Computed values

CdFeO4Sr2 (I4/mmm) was studied in PBEsol, where its maximum local spin moment equals 2.571 Bohr magnetons.
Within r2SCAN, Nb2O6SnSr (P4/mmm) is found to have a volume of 13 A^3/atom.
Within SevenNet-0 (machine-learned potential), CaGe2O6Sr (P4/mmm) is found to have an elastic constant C44 of 121.5 GPa.
Within PET-OMat-S (machine-learned potential), AsCaClMg (Pmm2) (remark: without LO-TO splitting) is found to have a maximum zone-center phonon frequency (no LO-TO splitting) of 324 1/cm.